low-density non-crystalline InGaZnO$_{4}$ (mass density 5.24 g/cm³), O atom (bonded to 2 In, 1 Ga and 1 Zn; 2.97 Å from the defect) at an O vacancy holding two H (charge +2; as one H on metal and a hydroxyl; the missing O was bonded to 2 In and 1 Ga; nearest metals Ga at 1.8 Å, In at 2.3 Å, In at 2.4 Å, Ga at 3.2 Å and In at 3.4 Å) by HSE06 on r2SCAN geometries (remark: such values missed their lab check; a learned potential made the glass) → quadrupole coupling C_Q of ¹⁷O -4.26 MHz